Simulation summary

Q: What does harmonic transition-state theory on RPBE//rev-vdW-DF2 give for the reaction Ru(C6H6)(chd)* → Ru(cyclo[CCHCHCHCHCH])(chd)* + H* on Ru(0001) precovered with 1.3 chd per nm² (1.59 nm² cell, chd: 1,3-cyclohexadiene) (remark: the search may have missed a lower arrangement of the layer; any barrier to entering the layer is left out; may be too fast, as any rise to the separated fragments isn't counted)?
A: The log10 of the unblocked reaction probability per gas-surface encounter at 300 °C (no blocking by the layer) is -14.9.

Task: estimate the harmonic transition-state theory on RPBE//rev-vdW-DF2 result for the bond-breaking step BH3* → BH2* + hydrogen adatom on molybdenum (110) with a preadsorbed (CH3)3CN density of 1.7 nm⁻² (surface cell area 1.75 nm²) (remark: any barrier to entering the layer is left out).
Answer: log10 of the unblocked reaction probability per gas-surface encounter at 300 °C (no blocking by the layer) 0.0